First-principles data

Calculations on the reaction Ru(dmpd)2* → Ru(dmpd)* + dmpd* on Ru(10-15) precovered with 5.9 O per nm² (1.69 nm² cell, dmpd: 2,4-dimethylpentadienyl) with rev-vdW-DF2 (remark: this method missed its lab check on clean surfaces' barriers; the layer rearranges into a higher form than its reference, and a lower one may exist; the search may have missed a lower arrangement of the layer; only an estimate, as no saddle converged; DFT didn't follow the whole path) yield an activation energy from the adsorbed reactant of 0.64 eV and a saddle-point energy with respect to the gaseous reactant of -2.12 eV.
With optB88-vdW//rev-vdW-DF2, we obtain for the reaction Rh(CH2CHCHCH2)(Cp)* → Rh(CH2CHCCH2)(Cp)* + H* on Rh(111) precovered with 10.2 O per nm² (1.57 nm² cell) (remark: the same calculation in rev-vdW-DF2 missed its lab check on clean surfaces' barriers; an adsorbate's ring lies on the surface, and has nearly left its metal) an activation energy from the adsorbed reactant of 1.16 eV.